Si, Ga–Ga complex (Ga$_{Si}$–Ga$_{Si}$), charge -1, spin 1/2, about D3d symmetry, nucleus: Si with 4 Si at 2.35 to 2.36 Å, 3.75 Å from the atom with the most spin, mean of 6 alike | DD-PBE0 on HSE06 geometries (remark: the isotropic part lacks core polarization) | isotropic ²⁹Si hyperfine coupling a -17.2 MHz | axial ²⁹Si hyperfine coupling b (A∥ = a + 2b) -3.94 MHz